B3LYP gives PtTe (space group R-3m, no. 166) a lattice constant a of 4.037 Å and a lattice constant c of 21.455 Å. When it is measured, a = 3.963, c = 19.983 Å (ZrCl type, monoclinic structure described in idealised rhombohedral symmetry, hexagonal axes).